Simulation summary

| Formula | Symmetry | Case | Theory | Remark | Result |
|---|---|---|---|---|---|
| iridium | No. 225 | (111) cleavage with Re replacing Ir atoms at the fracture plane, 1 Re per 4 primitive in-plane unit cells (planar density 3.91 × 10¹⁴ cm⁻²), electrically neutral cell, fracture plane between layers initially 2.22 Å apart | RPBE on rescaled r²SCAN geometries | the same calculation in r2SCAN missed its lab check | change in the relaxed work of separation per Re atom (its segregation energy from the crystal to the new surface, negative if it embrittles) 0.43 eV; relative change in the relaxed work of separation (from the pure crystal's) 6.4 % |
| H interstitial in amorphous SnO2 | - | charge: -1, H–Sn bonds: 1.75 Å and 1.93 Å, nearest O to H: 2.26 Å | r²SCAN | a learned potential made the glass; this method's wavenumbers just missed their lab check | highest harmonic wavenumber of H 1891 cm-1; Bader charge of H -0.43 e |
| dissociation of adsorbed N2H4 into 2 adsorbed NH2 on Ru(10-15) at an O precoverage of 8.9 nm⁻² | - | simulation cell of 1.35 nm² in the surface plane | harmonic transition-state theory on r²SCAN+rVV10//rev-vdW-DF2 | the same calculation in rev-vdW-DF2 missed its lab check on clean surfaces' barriers; the layer rearranges into a higher form than its reference, and a lower one may exist; the search may have missed a lower arrangement of the layer; any barrier to entering the layer is left out | log10 of the reaction probability per collision from the gas (300 °C, if the layer doesn't block it) 0.0 |
| anatase TiO2 (I41/amd) with Cl on 3.12% of the O sites (1.8×10²¹ cm⁻³) | - | periodic array of neutral dopants, at the undoped r2SCAN lattice, site symmetry m, no spin-orbit coupling | r²SCAN | the same calculation in HSE06 missed its lab check | optical effective mass along c (undoped host with as many electrons in rigid bands) 13.7 m_e; optical effective mass perpendicular to c (undoped host with as many electrons in rigid bands) 0.760 m_e |